Computed values

Q: What does HSE06-D3(BJ)//r2SCAN+rVV10 give for the ligand transfer F* + SnCl2 → Cl* + SnFCl, which hands Cl to a top Si atom (originally bonded to 3 O and 1 F) on α-cristobalite SiO2(101) with an F coverage of 4.9 nm⁻² (A = 1.63 nm² per surface cell) (remark: not checked against measurements)?
A: The reactant adsorption energy before reaction (negative means binding) is -0.59 eV, the reaction energy ΔE = E(separated products) − E(separated reactants) is 0.76 eV, the reaction energy from the separated reactants to the adsorbed products, before desorption is 0.17 eV and the desorption energy of the gaseous reaction product is 0.58 eV.